Crystal; Space group; System; Functional; Remark; ²⁷Al Fermi contact coupling A_iso [MHz]; Axial part b of the aluminum-27 hyperfine interaction (A∥ = A_iso + 2b) [MHz]
α-alumina; R-3c, rhombohedral; Cr dopant on an Al site, charge -1, spin 2, about C1 symmetry, nucleus: Al with 6 O at 1.85 to 1.99 Å, 3.47 Å from the atom with the most spin; HSE06; the isotropic part lacks core polarization; 2.73; 0.57
wurtzite aluminum nitride; P63mc, hexagonal; pair made of a B dopant on an Al site and a Si dopant on an Al site, charge 0, spin 1/2, about C1 symmetry, nucleus: Al with 4 N at 1.88 to 1.93 Å, 2.48 Å from the atom with the most spin; PBEsol on HSE06 geometries; the isotropic part lacks core polarization; -2.09; 5.50